Computed values

AgCrGeS<sub>3</sub> in #63 by r²SCAN shifted to the HSE06 gap → n(0) 3.19, electronic dielectric constant 10.1, RI at 589 nm 3.78, zero-frequency electronic birefringence Δn(0) 0.098, Δn at 589 nm 0.244, direct-transition absorption onset at α = 1 × 10⁴ cm⁻¹ 1.80 eV
C<sub>6</sub>H<sub>8</sub>CdCl<sub>2</sub>N<sub>2</sub> in #11 by r²SCAN + SOC → SOC-corrected r2SCAN band gap 3.49 eV
Hf<sub>3</sub>Pd<sub>2</sub>Al<sub>4</sub> in #12 by r²SCAN → lightness (L*) 76, a* (CIELAB colour) 0.00, b* (CIELAB color) 5, chroma C* 5
BaTbAgTe<sub>3</sub> in #63 by r²SCAN+rVV10 → V/N 32.1 Å3/atom
C13H17N3O in Cc by r²SCAN+rVV10 shifted to the HSE06 gap → real part of the refractive index at 589 nm with the electric field 30° off the a axis 1.61, n (E ∥ b, λ = 589 nm) 1.62, refractive index at 589 nm at 22° to the c axis 1.73
Tl<sub>2</sub>LaAcSe<sub>4</sub> in #10 by r²SCAN+rVV10 → energy offset between the first and second valence bands 0.40 eV
MoSb in #129 by r²SCAN+rVV10 → number of 4d electrons per molybdenum atom in filled states 5.3, mean energy of the filled molybdenum 4d states measured from the Fermi level -2.77 eV, number of 5s electrons per antimony atom in filled states 1.7, mean energy of the filled antimony 5s states measured from the Fermi level -9.20 eV, number of 5p electrons per antimony atom in filled states 3.1, mean energy of the filled antimony 5p states measured from the Fermi level -3.64 eV
MnAl<sub>2</sub>Se<sub>3</sub>S in #1 by r²SCAN → density of states effective mass for electrons 2.4 m₀, effective density of states at the conduction band edge at room temperature 9.3e+19 cm⁻³, gap to the next-higher conduction band in the same spin channel 0.01 eV, hole effective mass 2.7 m₀, valence-band density-of-states effective mass 5.4 m₀, valence-band effective DOS at room temperature 3.2e+20 cm⁻³
Mg<sub>4</sub>Pd<sub>3</sub>Sn<sub>8</sub> in #115 by r²SCAN → calculated band gap with SOC 0.00 eV
ScMg<sub>12</sub> in #139 by r²SCAN → mean atoms-in-molecules (AIM) basin volume for Sc 19.8 Å3, mean atoms-in-molecules (AIM) basin volume for Mg 15.7 Å3
HfTiCSb in #164 by r²SCAN → ρλ figure of merit along the worst transport axis 21.9 ×10⁻¹⁶ Ω m²
cesium lanthanum sulfate (CsLa(SO<sub>4</sub>)<sub>2</sub>) in #14 by r²SCAN → calculated minimum direct band gap 5.28 eV
Y<sub>3</sub>Sc<sub>2</sub>Mg<sub>2</sub> in #65 by r²SCAN → largest local spin moment inside an integration sphere 0.27 Bohr magnetons
Rb<sub>2</sub>Rh<sub>3</sub>S<sub>4</sub> in #69 by r²SCAN → electron band mass 4.10 m₀
MgRu<sub>2</sub>Si<sub>2</sub> in #127 by r²SCAN → lightness (L*) 75, a* (CIELAB colour) -2, b* (CIELAB color) 2, chroma C* 3
TaNi3S4 in P-43m by r²SCAN → abs. cross section per particle volume (small sphere in water, 400–700 nm) 7.2 μm²/μm³, abs. cross section per particle volume (small sphere in water, 700–1350 nm) 12 μm²/μm³